Computed values

* K3Na2AuO2Te (P-4m2), +2% biaxial strain in the (001) plane: DFT-LDA hole eff. mass (directional harmonic avg.) 1.272 m_0, total energy per atom referenced to zero strain 3.802 meV/atom, ⟨σ_∥⟩ (tension positive) 1.171 GPa
* CH4N2Se (P-421m): r2SCAN meta-GGA hole eff. mass (directional harmonic avg.) 2.220 m_0